Computed values

Calculations on As4HfLa4O4Ru2Zr (space group I-42m, tetragonal) with vdW-DF (remark: doubtful: it includes the strain energy of another functional's geometry) yield a mixing energy relative to La2ZrRuAs2O2 and La2HfRuAs2O2 in the P-4m2 structure of -0.204 meV atom⁻¹.